r²SCAN ΔSCF on r²SCAN+rVV10 geometries gives a surface In atom (bonded to 5 O; 1.5 Å below the adsorbate-free surface's top heavy atom) beside the adsorbed product of the step O-H* + AlCl3 → O-AlCl2* + HCl on surface-hydroxylated bixbyite-structured In₂O₃(111) bearing 3.4 bridge-bonded OH per nm² (θ = 0.56 nm⁻²) (remark: its lab check passed, but had no case like this; its calibration, in a metal, may not carry over; the product may have lower forms) an In 3d5/2 core ionization energy (relative to the vacuum level of the surface with no adsorbate, calibrated using one experimental peak) of 448.76 eV.

HSE06 ΔSCF on r²SCAN+rVV10 geometries gives a surface In atom (bonded to 3 P, and to Cl of the adsorbate; 0.3 Å below the adsorbate-free surface's top heavy atom) beside reacted Si2Cl6 (split into Cl5Si2 (on P) and Cl (on In)) on bare InP(110) (coverage 0.68 per nm²) (remark: its lab check passed, but had no case like this; its calibration, in a metal, may not carry over; other products may be lower) an In 3d5/2 core ionization energy (relative to the vacuum level of the surface with no adsorbate, calibrated using one experimental peak) of 449.26 eV.

PBEsol ΔSCF on r²SCAN+rVV10 geometries predicts that an In atom (in C10H14InO4; bonded to 4 O, and to 2 O of the surface) of the adsorbed product of the step O-H* + In(acac)3 → O-In(acac)2* + Hacac on hydroxylated wz-ZnO(0001) (5.6 μ-OH nm⁻²) (θ = 0.92 nm⁻²) (remark: its lab check passed, but had no case like this; the slab has an unscreened polarization field; the slab's own field lowers the top's lines by roughly 0.2 eV against the substrate's; its calibration, in a metal, may not carry over; the product may have lower forms) has an In 3d5/2 core ionization energy (relative to the vacuum level of the surface with no adsorbate, calibrated using one experimental peak) of 447.66 eV.

HSE06 ΔSCF on r²SCAN+rVV10 geometries gives an In atom (in CH4InO; bonded to O and C, and to 2 O of the surface) of the adsorbed product of the step O-InMe2* + H2O → O-InMe(OH)* + CH4 (earlier: InMe3 binds at O-H and loses Me as CH4) on hydroxylated rutile SnO₂(110) (OH_t 4.7 nm⁻², OH_br 4.7 nm⁻²) (θ = 0.78 nm⁻²) (remark: its lab check passed, but had no case like this; its calibration, in a metal, may not carry over; the product may have lower forms) an In 3d5/2 core ionization energy (relative to the vacuum level of the surface with no adsorbate, calibrated using one experimental peak) of 450.72 eV.